Computed values

DFT (r2SCAN) predicts that Nd2ONCl (P3m1) has a distance to the next valence band of 0.04 eV.
DFT (r2SCAN) gives Li2SiAs2 (Ibam) a distance to the next valence band of 0.08 eV.